DFT results

Compound & Symmetry & System & Method & Average volume per atom [Å^3/atom] \\
\hline
PbSi5 & Fmm2 & at 2 GPa & PET-OMat-S (machine-learned potential) & 24 \\